First-principles data

1. Sr4Te3 (Pm-3m, No. 221): Meep, on r2SCAN with the gap of HSE06 dense L/S contrast of the mask 97.4 %, mask-induced best-focus difference between two pitches 5.7 nm
2. NaCd (Fd-3m, No. 227): Meep, on r2SCAN dense L/S contrast of the mask 98.4 %, mask-induced best-focus difference between two pitches 24.4 nm
3. Ti3SnO (Cmcm, No. 63): Meep, on r2SCAN dense L/S contrast of the mask 94.1 %, mask-induced best-focus difference between two pitches 8.8 nm
4. TiW (Fd-3m, No. 227): Meep, on r2SCAN dense L/S contrast of the mask 91.3 %, mask-induced best-focus difference between two pitches 14.3 nm
5. UNi8 (I4/mmm, No. 139): Meep, on r2SCAN dense L/S contrast of the mask 92.7 %, mask-induced best-focus difference between two pitches 10.4 nm
6. Tb2Al (Pnma, No. 62): Meep, on r2SCAN dense L/S contrast of the mask 93.9 %, mask-induced best-focus difference between two pitches 11.3 nm
7. Ho3Ni2Sn3 (Cmcm): Meep, on r2SCAN dense L/S contrast of the mask 93.2 %, mask-induced best-focus difference between two pitches 8.3 nm
8. Fe7Ni (Im-3m, No. 229): Meep, on r2SCAN dense L/S contrast of the mask 94.2 %, mask-induced best-focus difference between two pitches 14.9 nm
9. MnFe5Co6 (Immm): Meep, on r2SCAN dense L/S contrast of the mask 94.5 %, mask-induced best-focus difference between two pitches 12.6 nm
10. V2BC (Cmcm): Meep, on r2SCAN dense L/S contrast of the mask 93.6 %, mask-induced best-focus difference between two pitches 6.5 nm
11. Mn2Pd4GaSb (R-3m): Meep, on r2SCAN dense L/S contrast of the mask 96.4 %, mask-induced best-focus difference between two pitches 6.3 nm
12. Hg2Tl7 (C2/m, No. 12): Meep, on r2SCAN dense L/S contrast of the mask 94.6 %, mask-induced best-focus difference between two pitches 19.2 nm
13. Ta2PdAl3 (P63/mmc, No. 194): Meep, on r2SCAN dense L/S contrast of the mask 95.3 %, mask-induced best-focus difference between two pitches 5.5 nm
14. Fe6CoSi (R-3m, No. 166): Meep, on r2SCAN dense L/S contrast of the mask 96.5 %, mask-induced best-focus difference between two pitches 6.8 nm
15. TbAlSi2 (P-3m1, No. 164): Meep, on r2SCAN dense L/S contrast of the mask 92.1 %, mask-induced best-focus difference between two pitches 14.6 nm
16. Cs3OsO4 (Pnma, No. 62): Meep, on r2SCAN with the gap of HSE06 dense L/S contrast of the mask 99.5 %, mask-induced best-focus difference between two pitches 6.2 nm